Crystal & Symmetry & Theory & Remark & Result \\
\hline
SrY3Mg4 & P4/mmm & PET-OMat-S (machine-learned potential) & - & C44 31.12 GPa; ν_VRH 0.282; polycrystalline P-wave velocity 4.258 km s⁻¹; transverse elastic wave velocity in the polycrystal 2.348 km s⁻¹; θ_D^el 252.7 K \\
Cs2KWBrCl5 & I4mm & SevenNet-l3i5 (machine-learned potential) & - & C44 2.91 GPa; ν_VRH 0.332; polycrystalline P-wave velocity 2.500 km s⁻¹; transverse elastic wave velocity in the polycrystal 1.254 km s⁻¹; θ_D^el 129.2 K \\
IrZnF6 & R-3 & r²SCAN & - & C44 39.66 GPa; maximum spin magnetic moment on a single atom 0.602 Bohr magnetons; ν_VRH 0.242; polycrystalline P-wave velocity 3.374 km s⁻¹; transverse elastic wave velocity in the polycrystal 1.969 km s⁻¹; θ_D^el 280.7 K \\
Al10Ru2NbTaTi2 & I4/mmm & MACE-MPA-0 (machine-learned potential) & doubtful: this method may have relaxed the cell to another structure than the given one & C44 19.73 GPa \\
Ga2Mn5C3 & R-3m & MACE-MPA-0 (machine-learned potential) & - & C44 74.30 GPa; ν_VRH 0.224; polycrystalline P-wave velocity 5.634 km s⁻¹; transverse elastic wave velocity in the polycrystal 3.359 km s⁻¹; θ_D^el 507.6 K \\
Mo4Al & I4/m & EAM (force field) & - & C44 80.90 GPa; ν_VRH 0.293; polycrystalline P-wave velocity 5.883 km s⁻¹; transverse elastic wave velocity in the polycrystal 3.184 km s⁻¹; θ_D^el 419.9 K \\
Ga6NiEu & P4/mmm & MACE-MPA-0 (machine-learned potential) & - & C44 34.79 GPa; ν_VRH 0.269; polycrystalline P-wave velocity 3.958 km s⁻¹; transverse elastic wave velocity in the polycrystal 2.226 km s⁻¹; θ_D^el 278.0 K \\
CSe2 & R-3m & HSE06+D3 & - & C44 0.47 GPa \\
CoYKCl6 & P312 & GGA-PBEsol & - & C44 7.16 GPa; maximum spin magnetic moment on a single atom 2.466 Bohr magnetons; ν_VRH 0.322; polycrystalline P-wave velocity 3.251 km s⁻¹; transverse elastic wave velocity in the polycrystal 1.667 km s⁻¹; θ_D^el 183.0 K \\
Ni5TlP & P4/mmm & SevenNet-l3i5 (machine-learned potential) & - & C44 39.76 GPa; ν_VRH 0.355; polycrystalline P-wave velocity 4.598 km s⁻¹; transverse elastic wave velocity in the polycrystal 2.178 km s⁻¹; θ_D^el 311.6 K \\
Ni6MnTa & P4/mmm & PET-OMat-S (machine-learned potential) & - & C44 128.7 GPa; ν_VRH 0.284; polycrystalline P-wave velocity 5.607 km s⁻¹; transverse elastic wave velocity in the polycrystal 3.079 km s⁻¹; θ_D^el 448.4 K \\
VNb2Ta2N5 & P-6m2 & PET-OMAD-S (machine-learned potential) & - & C44 188.3 GPa; ν_VRH 0.232; polycrystalline P-wave velocity 7.307 km s⁻¹; transverse elastic wave velocity in the polycrystal 4.315 km s⁻¹; θ_D^el 655.5 K \\
GaAuTi & P-6m2 & PET-MAD-S 1.6 (machine-learned potential) & doubtful: it relaxed to a cell whose proportions differ from the given one's by over 8% & C44 60.43 GPa; ω_max(Γ) of the simulation cell 240.4 cm-1; ν_VRH 0.330; polycrystalline P-wave velocity 4.336 km s⁻¹; transverse elastic wave velocity in the polycrystal 2.182 km s⁻¹; θ_D^el 284.4 K \\
SiTe3 & P4/mmm & GGA-PBEsol & - & C44 2.61 GPa; ν_VRH 0.379 \\
In3NiRh2Y3 & P-62m & PET-OMat-S (machine-learned potential) & - & C44 46.48 GPa; ν_VRH 0.355; polycrystalline P-wave velocity 4.019 km s⁻¹; transverse elastic wave velocity in the polycrystal 1.908 km s⁻¹; θ_D^el 231.7 K \\
Co2RhInC & P4/mmm & SevenNet-0 (machine-learned potential) & - & C44 29.87 GPa; ν_VRH 0.387; polycrystalline P-wave velocity 5.530 km s⁻¹; transverse elastic wave velocity in the polycrystal 2.373 km s⁻¹; θ_D^el 346.9 K \\